Calculated properties

According to rev-vdW-DF2, the reaction Ru(CH2CHCHCH2)(PhEt)(g) + 2 N2H4(g) → Ru(s) + PhEt(g) + 4 HCN(g) + 5 H2(g) (PhEt: ethylbenzene) (remark: this method missed its lab check, putting depositions too far uphill) has a ZPE-uncorrected reaction energy (electronic energies only) of 3.47 eV, a Gibbs free energy of reaction at 200 °C and 1 bar partial pressure of each gas of -2.62 eV, a Gibbs free energy of reaction at 300 °C and 1 bar partial pressure of each gas of -3.61 eV and a Gibbs free energy of reaction at 400 °C and 1 bar partial pressure of each gas of -4.62 eV.

At the RPBE//rev-vdW-DF2 level, the reaction 1/2 [ScCl3]2(g) + 3 [AlI3]2(g) + 6 H2(g) → Al3Sc(s) + 3 AlClI2(g) + 12 HI(g) (remark: this method missed its lab check, putting depositions too far uphill) shows a ZPE-uncorrected reaction energy (electronic energies only) of 13.17 eV, a Gibbs free energy of reaction at 200 °C and 1 bar partial pressure of each gas of 8.64 eV, a Gibbs free energy of reaction at 300 °C and 1 bar partial pressure of each gas of 7.80 eV and a Gibbs free energy of reaction at 400 °C and 1 bar partial pressure of each gas of 6.98 eV.

According to rev-vdW-DF2, the reaction MoCp(CO)2(NO)(g) + 4/3 O3(g) → Mo(s) + 7 CO(g) + 5/2 H2(g) + 1/2 N2(g) (remark: this method missed its lab check, putting depositions too far uphill) has a ZPE-uncorrected reaction energy (electronic energies only) of -3.12 eV, a Gibbs free energy of reaction at 200 °C and 1 bar partial pressure of each gas of -9.28 eV, a Gibbs free energy of reaction at 300 °C and 1 bar partial pressure of each gas of -10.39 eV and a Gibbs free energy of reaction at 400 °C and 1 bar partial pressure of each gas of -11.50 eV.

At the optB88-vdW//rev-vdW-DF2 level, the reaction NbBr5(g) + 13/2 SiH2I2(g) → NbSi2(s) + 5/4 SiBr4(g) + 13/4 SiI4(g) + 13/2 H2(g) (remark: this method missed its lab check, putting depositions too far uphill) shows a ZPE-uncorrected reaction energy (electronic energies only) of -1.49 eV, a Gibbs free energy of reaction at 200 °C and 1 bar partial pressure of each gas of -2.74 eV, a Gibbs free energy of reaction at 300 °C and 1 bar partial pressure of each gas of -2.96 eV and a Gibbs free energy of reaction at 400 °C and 1 bar partial pressure of each gas of -3.19 eV.

According to r2SCAN+rVV10//rev-vdW-DF2, the reaction 2 Ru(Me-amd)2(CO)2(g) + 3 SiH2I2(g) → Ru2Si3(s) + 4 CH3NCCH2(g) + 4 HCN(g) + 4 CO(g) + 9 H2(g) + 3 I2(g) (Me-amd: N,N'-dimethylacetamidinate) (remark: this method missed its lab check, putting depositions too far uphill) has a ZPE-uncorrected reaction energy (electronic energies only) of 20.38 eV, a Gibbs free energy of reaction at 200 °C and 1 bar partial pressure of each gas of 5.64 eV, a Gibbs free energy of reaction at 300 °C and 1 bar partial pressure of each gas of 3.05 eV and a Gibbs free energy of reaction at 400 °C and 1 bar partial pressure of each gas of 0.46 eV.

According to optB88-vdW//rev-vdW-DF2, the reaction 1/2 [RhCl3]2(g) + 3/2 H2(g) → Rh(s) + 3 HCl(g) (remark: this method missed its lab check, putting depositions too far uphill) has a ZPE-uncorrected reaction energy (electronic energies only) of -1.50 eV, a Gibbs free energy of reaction at 200 °C and 1 bar partial pressure of each gas of -2.11 eV, a Gibbs free energy of reaction at 300 °C and 1 bar partial pressure of each gas of -2.24 eV and a Gibbs free energy of reaction at 400 °C and 1 bar partial pressure of each gas of -2.36 eV.

At the r2SCAN+rVV10//rev-vdW-DF2 level, the reaction 11/3 CoAl(s) + Co(CO)3(NO)(g) → 4/3 Al2O3(s) + AlN(s) + 14/3 Co(s) + 3 C(s) (remark: this method missed its lab check, putting depositions too far uphill) shows a ZPE-uncorrected reaction energy (electronic energies only) of -17.53 eV, a Gibbs free energy of reaction at 200 °C and 1 bar partial pressure of each gas of -15.76 eV, a Gibbs free energy of reaction at 300 °C and 1 bar partial pressure of each gas of -15.41 eV and a Gibbs free energy of reaction at 400 °C and 1 bar partial pressure of each gas of -15.05 eV.

According to optB88-vdW//rev-vdW-DF2, the reaction Ir(EtCp)(chd)(g) + 69/2 H2O2(g) → Ir(s) + 13 CO2(g) + 43 H2O(g) (chd: 1,3-cyclohexadiene) (remark: this method missed its lab check, putting depositions too far uphill) has a ZPE-uncorrected reaction energy (electronic energies only) of -107.00 eV, a Gibbs free energy of reaction at 200 °C and 1 bar partial pressure of each gas of -121.06 eV, a Gibbs free energy of reaction at 300 °C and 1 bar partial pressure of each gas of -123.83 eV and a Gibbs free energy of reaction at 400 °C and 1 bar partial pressure of each gas of -126.54 eV.

According to optB88-vdW//rev-vdW-DF2, the reaction Ni(CH2CHCH2)Cp(g) + SiH2Cl2(g) → NiSi(s) + 8/5 CpH(g) + 1/5 H2(g) + 2 HCl(g) (remark: this method missed its lab check, putting depositions too far uphill) has a ZPE-uncorrected reaction energy (electronic energies only) of 0.37 eV, a Gibbs free energy of reaction at 200 °C and 1 bar partial pressure of each gas of -0.79 eV, a Gibbs free energy of reaction at 300 °C and 1 bar partial pressure of each gas of -1.01 eV and a Gibbs free energy of reaction at 400 °C and 1 bar partial pressure of each gas of -1.23 eV.

At the optB88-vdW//rev-vdW-DF2 level, the reaction Mo((CH3)3CN)2(N(CH3)2)2(g) + 6 SiH2Cl2(g) → MoSi2(s) + 2 CH3C(CH2)CH3(g) + 4 SiHCl3(g) + 2 CH3NCH2(g) + 6 H2(g) + N2(g) (remark: this method missed its lab check, putting depositions too far uphill) shows a ZPE-uncorrected reaction energy (electronic energies only) of 2.57 eV, a Gibbs free energy of reaction at 200 °C and 1 bar partial pressure of each gas of -3.21 eV, a Gibbs free energy of reaction at 300 °C and 1 bar partial pressure of each gas of -4.22 eV and a Gibbs free energy of reaction at 400 °C and 1 bar partial pressure of each gas of -5.25 eV.

According to RPBE//rev-vdW-DF2, the reaction Ir(CH2CHCH2)3(g) + AlH(CH3)2(g) → IrAl(s) + 11/2 C2H4(g) (remark: this method missed its lab check, putting depositions too far uphill) has a ZPE-uncorrected reaction energy (electronic energies only) of -2.07 eV, a Gibbs free energy of reaction at 200 °C and 1 bar partial pressure of each gas of -4.56 eV, a Gibbs free energy of reaction at 300 °C and 1 bar partial pressure of each gas of -5.06 eV and a Gibbs free energy of reaction at 400 °C and 1 bar partial pressure of each gas of -5.55 eV.

At the r2SCAN+rVV10//rev-vdW-DF2 level, the reaction Ni(iPr-amd)2(g) + 6 SiH2Cl2(g) → NiSi2(s) + 2 CH3CH(CH3)NC(CH3)NC(CH3)CH3(g) + 4 SiHCl3(g) + 5 H2(g) (iPr-amd: N,N'-diisopropylacetamidinate) (remark: this method missed its lab check, putting depositions too far uphill) shows a ZPE-uncorrected reaction energy (electronic energies only) of -0.55 eV, a Gibbs free energy of reaction at 200 °C and 1 bar partial pressure of each gas of -3.40 eV, a Gibbs free energy of reaction at 300 °C and 1 bar partial pressure of each gas of -3.89 eV and a Gibbs free energy of reaction at 400 °C and 1 bar partial pressure of each gas of -4.39 eV.

At the optB88-vdW//rev-vdW-DF2 level, the reaction NiCp(NO)(g) + 3 H2(g) → Ni(s) + CpH(g) + NH3(g) + H2O(g) (remark: this method missed its lab check, putting depositions too far uphill) shows a ZPE-uncorrected reaction energy (electronic energies only) of -3.15 eV, a Gibbs free energy of reaction at 200 °C and 1 bar partial pressure of each gas of -2.27 eV, a Gibbs free energy of reaction at 300 °C and 1 bar partial pressure of each gas of -2.20 eV and a Gibbs free energy of reaction at 400 °C and 1 bar partial pressure of each gas of -2.11 eV.

At the optB88-vdW//rev-vdW-DF2 level, the reaction Co(iPr-amd)2(g) → Co(s) + HiPr-amd(g) + CH3CCH(g) + 2 CH3CN(g) + 1/2 C2H4(g) + 2 H2(g) (HiPr-amd: N,N'-diisopropylacetamidine, iPr-amd: N,N'-diisopropylacetamidinate) (remark: this method missed its lab check, putting depositions too far uphill) shows a ZPE-uncorrected reaction energy (electronic energies only) of 4.27 eV, a Gibbs free energy of reaction at 200 °C and 1 bar partial pressure of each gas of -0.68 eV, a Gibbs free energy of reaction at 300 °C and 1 bar partial pressure of each gas of -1.56 eV and a Gibbs free energy of reaction at 400 °C and 1 bar partial pressure of each gas of -2.44 eV.

According to RPBE//rev-vdW-DF2, the reaction 3 MoO2Cl2(g) + SiCl4(g) + 11 H2(g) → Mo3Si(s) + 10 HCl(g) + 6 H2O(g) (remark: this method missed its lab check, putting depositions too far uphill) has a ZPE-uncorrected reaction energy (electronic energies only) of 3.74 eV, a Gibbs free energy of reaction at 200 °C and 1 bar partial pressure of each gas of 3.61 eV, a Gibbs free energy of reaction at 300 °C and 1 bar partial pressure of each gas of 3.36 eV and a Gibbs free energy of reaction at 400 °C and 1 bar partial pressure of each gas of 3.12 eV.